Computed values

compound, symmetry, method, remark, E_f [eV/atom]
Co3CrV4, P4/mmm, r²SCAN, doubtful: it includes the strain energy of another functional's geometry, -0.10
Ti5In2, C2/m, RPA@r²SCAN, -, -0.16